DFT results

At the r2SCAN meta-GGA level, PdCuZn4 (C2/m) shows a calculated band-gap energy of 0.00 eV.
At the r2SCAN meta-GGA level, Pt7AuBi2Sb2 (I4/mmm) shows a Bi 6p electron count per atom (filled states) of 3.0, an occupied Bi 6p band centre relative to EF of -3.51 eV, a Sb 5s electron count per atom (filled states) of 1.7, an occupied Sb 5s band centre relative to EF of -9.94 eV, a Sb 5p electron count per atom (filled states) of 3.1 and an occupied Sb 5p band centre relative to EF of -4.09 eV.
According to r2SCAN meta-GGA, Sr3Ga10TiO20 (C2/m) has a ΔHf of -2.43 eV atom⁻¹.
According to r2SCAN meta-GGA, kröhnkite-type Na2Cd(SeO4)2·2H2O has an electric field gradient Vzz at Na of -0.92 ×10²¹ V/m², an EFG asymmetry parameter η at the Na site of 0.46, a magnitude of e²qQ/h at the Na site of 2.31 MHz, a highest nuclear quadrupole resonance frequency of sodium of 1.19 MHz, an electric field gradient Vzz at Cd of 4.21 ×10²¹ V/m² and an EFG asymmetry parameter η at the Cd site of 0.77.
At the r2SCAN meta-GGA level, LaPtAl4Ge2 (R-3m) shows a magnitude of e²qQ/h at the Ge site of 14.6 MHz and a highest nuclear quadrupole resonance frequency of germanium of 2.43 MHz.
According to r2SCAN meta-GGA, HfAgSi (P-6m2) has a free-carrier plasma frequency of 2.93 eV, a root-mean-square Fermi velocity of 3.35 ×10⁵ m/s, a resistivity–mean free path product (ρλ) of 20.9 ×10⁻¹⁶ Ω m², a lowest Drude plasma frequency of 2.62 eV, a largest intraband plasma frequency of 3.46 eV and a figure of merit ρλ along the optimal transport axis of 13.0 ×10⁻¹⁶ Ω m².
According to r2SCAN meta-GGA, V2O5 (Pbam) has a nearest-neighbour bond length d(V–O) of 1.61 Å.
At the r2SCAN meta-GGA level, Ca4ScS5 (I4/mmm) shows an unscreened free-carrier plasma energy ħω_p of 2.33 eV, a minimum unscreened plasma energy over polarizations of 0.78 eV, a lowest plasmon frequency of 1.20 eV, an onset of interband transitions of 3.61 eV, an optical transparency window width ΔE above the plasmon of 2.41 eV and an absorptance averaged over the solar spectrum in the opaque limit of 77 %.